Within HSE06, an interstitial O atom close to the interface between SiO2 and 4H-SiC(11-20) (1.1 Å into the 4H-SiC from interface 2, bonded to 2 Si at charge 0, bonded to 2 Si at charge -2) (remark: one site in one model; its rebonding leaves an atom further out short of a bond; the defect moves or rebonds away from this site; its depth differs with its charge; this method missed its lab check) is found to have a transition level above valence band of 4H-SiC (0/-1) of 1.73 eV, a transition level below conduction band of 4H-SiC (0/-1) of 1.40 eV, a transition level above valence band of amorphous SiO2 (0/-1) of 3.86 eV and a transition level below conduction band of amorphous SiO2 (0/-1) of 3.61 eV.